{"compound": "amorphous SiO2 with 1.4 free OH per nm²", "system": "etch step (*O)2SiF2 + HF(g) → (*O)SiF3 + *OH (HF breaking the Si-O back bond; once the site has reacted with 1 HF), at the Si that starts bonded to F at 1.58, F at 1.58, O at 1.59 and O at 1.61 Å, whose 1.59 Å bond breaks, 1.45 nm² cell", "method": "transition-state theory on HSE06-D3(BJ)//r2SCAN+rVV10", "remark": "r2SCAN+rVV10 missed its lab check on barriers; one patch of a glass that a learned potential made; one site of one small amorphous model; the surface is metastable, as it has a lower form", "common logarithm of the rate in s⁻¹ per empty site for crossing the barrier from the gas at 1 Torr and 25 °C": -7.6, "common logarithm of the rate in s⁻¹ per empty site for crossing the barrier from the gas at 1 Torr and 250 °C": -3.4, "common logarithm of the rate in s⁻¹ per empty site for crossing the barrier from the gas at 1 Torr and 600 °C": -1.1, "log10(k/s⁻¹) for barrier crossing from the adsorbed state at 25 °C": -4.3, "log10(k/s⁻¹) for barrier crossing from the adsorbed state at 250 °C": 2.8, "log10(k/s⁻¹) for barrier crossing from the adsorbed state at 600 °C": 6.5}
{"compound": "otherwise H-covered Ge(110)", "system": "reaction GeH3SiH3(g) → GeH2SiH3* + H* (dissociative adsorption) at two bonded surface atoms (bare Ge and bare Ge), 1.36 nm² cell", "method": "transition-state theory on r2SCAN+rVV10", "remark": "this method missed its lab check on barriers", "lg(r/s⁻¹) per free surface site, gas → TS, 1 Torr, 300 °C": -1.0, "lg(r/s⁻¹) per free surface site, gas → TS, 1 Torr, 400 °C": -0.6, "lg(r/s⁻¹) per free surface site, gas → TS, 1 Torr, 500 °C": -0.3, "log10(k/s⁻¹) from the adsorbed state at 300 °C": 6.5, "log10(k/s⁻¹) from the adsorbed state at 400 °C": 7.4, "log10(k/s⁻¹) from the adsorbed state at 500 °C": 8.0}
{"compound": "β-Si3N4(0001) surface with 6.0 NH2/nm² and 6.0 NH/nm²", "system": "reaction Ga-N-H* + SiH2I2 → Ga-N-SiH2I* + HI (next cycle's ligand exchange; following N-H* + GaMe3 → N-GaMe2* + CH4 and then N-GaMe2* + NH3 → N-GaMe(NH2)* + CH4 and then N-GaMe(NH2)* + NH3 → N-Ga(NH2)2* + CH4; the grafted Ga is bonded to one N and one NH2 of the surface), 1.50 nm² cell", "method": "transition-state theory on rev-vdW-DF2//r2SCAN+rVV10", "remark": "r2SCAN+rVV10 missed its lab check on barriers; a higher saddle may lie on the way", "log_10 r for barrier crossing from the gas phase (r in s⁻¹ per unoccupied site, p = 1 Torr, T = 400 °C)": 1.2, "log10(k/s⁻¹) from the adsorbed state at 100 °C": -5.5, "log10(k/s⁻¹) from the adsorbed state at 200 °C": -1.7, "log10(k/s⁻¹) from the adsorbed state at 300 °C": 0.9, "log10(k/s⁻¹) from the adsorbed state at 400 °C": 2.7}
{"compound": "H-terminated Si(100)-(2×1) with one H per dimer atom", "system": "reaction Si-H* + Si3H8 → Si-SiH2(SiH3)* + SiH4 (ligand exchange on a hydrogen-ended surface), 1.18 nm² cell", "method": "transition-state theory on RPBE//r2SCAN+rVV10", "remark": "not checked against measurements", "log_10 r for barrier crossing from the gas phase (r in s⁻¹ per unoccupied site, p = 1 Torr, T = 100 °C)": -37.2, "log_10 r for barrier crossing from the gas phase (r in s⁻¹ per unoccupied site, p = 1 Torr, T = 200 °C)": -29.3, "log_10 r for barrier crossing from the gas phase (r in s⁻¹ per unoccupied site, p = 1 Torr, T = 300 °C)": -24.2, "log_10 r for barrier crossing from the gas phase (r in s⁻¹ per unoccupied site, p = 1 Torr, T = 400 °C)": -20.5}